Zr3Ni4Ge4 (No. 71), under +4.5% shear between [100] and [010] / SCAN+rVV10 / density of states within about 0.4 eV of the Fermi level 0.404 states/eV per atom
La4CuO7 (No. 12), uniaxially strained by +1.6% along [100] / DFT (PBEsol) / density of states within about 0.4 eV of the Fermi level 0.064 states/eV per atom / energy relative to the unstrained cell 1.513 meV/atom / uniaxial stress, positive in tension 2.094 GPa